{"compound": "Zn₄SnSiO₈", "space_group": "No. 82", "method": "HSE06", "remark": "doubtful: the cell and its end members may not have kept one structure", "alloy formation enthalpy from the I-42d parent compounds Zn₂SiO₄ and Zn₂SnO₄ [meV per atom]": 30.01}